First-principles data

1. AlN(10-10) with full NH2 coverage of the surface Al sites and full H coverage of the surface N sites (one per site), reaction N-AlEt2* + NH3 + NH3 → N-AlEt(NH2)* + C2H6 + NH3 (co-reactant's ligand exchange; following N-H* + AlEt3 → N-AlEt2* + C2H6; the grafted Al is bonded to one N and one NH2 of the surface), 0.93 nm² simulation cell: r2SCAN+rVV10 length of the new Al-N bond in the product 1.80 Å
2. a-Si3N4 slab terminated by NH2 (4.3 nm⁻²) and NH (4.3 nm⁻²), reaction N-H* + AlH3(NMe3) → N-AlH2(NMe3)* + H2 (AlH3(NMe3) = trihydrido(trimethylamine)aluminium), 1.16 nm² periodic slab model: r2SCAN+rVV10 (remark: its edge-sharing tetrahedra may be unusually reactive; one patch of a glass that a learned potential made; the slab has a lower form) length of the new Al-N bond in the product 1.82 Å